Q: What does r2SCAN+U give for spinel cobalt ferrite [Fd3̄m]?
A: The thermal-conductivity-weighted median phonon mean free path Λ50 at 300 K (Boltzmann transport, r2SCAN with Hubbard U) is 164.3 nm, the relative weight of four-phonon processes in the scattering of heat-conducting phonons at 300 K (r2SCAN+U Boltzmann transport) is 4.7 % and the gain in phonon thermal conductivity at 300 K with a single isotope per element (r2SCAN with a Hubbard U) is 0.22 %.

Q: What does r2SCAN's bands fitted to HSE06's (with spin-orbit coupling) give for chalcopyrite silver gallium telluride?
A: The Eg of the adopted band structure in HSE06 with spin-orbit interaction is 1.00 eV.

Q: What does r2SCAN give for Sr₂NiSi₃ [P6̄2m]?
A: The formation energy per atom is -0.5 eV atom⁻¹.

Q: What does r2SCAN+rVV10 give for a Nb₂VB₆(101̄3) slab [P6/mmm]?
A: The surface energy γ is 2.2 J/m2.

Q: What does r2SCAN's bands fitted to HSE06's (with spin-orbit coupling) give for CdIn₂GeN₄ [Pmn2₁] (temperature: 300, bands: hse06, carriers: holes, doping: 19)?
A: The Eg of the adopted band structure in HSE06 with spin-orbit interaction is 1.39 eV.

Q: What does r2SCAN give for Mn₂Pd₉Sb [P4/mmm]?
A: The modulus of rigidity is 52 GPa and the Young's modulus is 141 GPa.

Task: estimate the r2SCAN, from the optical spectrum result for Mn₂Pt₅Zn [P4/mmm].
Answer: intraband plasma energy ħω_p 5.12 eV

Task: estimate the r2SCAN+rVV10 result for K₂PdSe₂ [Immm].
Answer: r2SCAN-BTE κl ∥ a at 300 K 5.12 W m-1 K-1, component of the lattice thermal conductivity tensor along b at 300 K (DFT-r2SCAN, BTE) 1.73 W m-1 K-1, c-axis phonon thermal conductivity κph at T = 300 K (Boltzmann transport equation, r²SCAN meta-GGA) 1.69 W m-1 K-1, phonon MFP at 50% of cumulative κL at 300 K from the Boltzmann transport equation with r2SCAN 18.9 nm, mean κ_lat at 300 K with no phonon–isotope scattering (r2SCAN phonon BTE) 2.89 W m-1 K-1 and four-phonon contribution to the total scattering rate of heat-carrying phonons at 300 K (BTE, r2SCAN) 11.3 %

Q: What does r2SCAN give for a PrAu₂In₄(011) slab [Pnma] (remark: perhaps lowered by a distortion)?
A: The surface energy γ is 0.9 J/m2.

Task: estimate the vdW-DF3-opt2 result for CuAgSn [P6₃/mmc].
Answer: crystallographic density Dx 8.63 g/cm³ and total DOS at the Fermi energy 0.349 per eV per atom

Q: What does derived from AMSET without the carriers' screening of phonons (r2SCAN's bands fitted to HSE06's, with spin-orbit coupling), and from the phonons' Boltzmann equation (r2SCAN+rVV10) give for MgAl₂SiN₄ [Pmn2₁] (temperature: 900, bands: hse06, carriers: holes, doping: 19)?
A: The ZT_max (p-type, T = 900 K, κph scaled from 300 K) is 0.015.

Measurements on AgP2 (P21/c) find a density of 5.01 g/cm³.
Task: estimate the HSE06 result for silver diphosphide (AgP₂) [P2₁/c].
Answer: calculated direct gap Eg^dir 1.34 eV, crystallographic density Dx 4.94 g/cm³ and energy above the convex hull of competing phases 0 meV per atom